With HSE, we obtain for an O vacancy with 2 N in place of 2 O beside it near the interface of orthorhombic Hf0.5Zr0.5O2(100) on amorphous SiO2 (0.3 Å into the orthorhombic Hf0.5Zr0.5O2 from interface 1) (remark: one site in one model; the defect moves or rebonds away from this site; includes a wider rearrangement of the stack; not checked against measurements) a passivation reaction energy (negative if exothermic) exchanging atoms with N2 molecules and O2 molecules (Fermi level at mid-gap of orthorhombic Hf0.5Zr0.5O2) of 5.98 eV. Calculations on an O vacancy with 2 N in place of 2 O beside it near the interface of SiO2 on the polar faces of GaN (a-SiO2/GaN(0001) Ga-face, interface 1, 0.7 Å into the a-SiO2) with HISS (remark: one site in one model; the defect moves or rebonds away from this site; includes a wider rearrangement of the stack; not checked against measurements) yield a ΔE_rxn for passivation against N2 and O2 molecules at a mid-gap EF of GaN (negative exothermic) of 7.88 eV. Calculations on an O vacancy with 2 N in place of 2 O beside it near the interface of amorphous HfO2 on monolayer WSe2 (2.0 Å into the amorphous HfO2 from interface 1) with r2SCAN+rVV10 (remark: one site in one model; the defect moves or rebonds away from this site; includes a wider rearrangement of the stack; a lower structure may be missing; a nearby site is lower; a lower state of another sort isn't counted; not checked against measurements) yield a passivation reaction energy (negative if exothermic) exchanging atoms with N2 molecules and O2 molecules (Fermi level at mid-gap of monolayer WSe2) of 7.17 eV.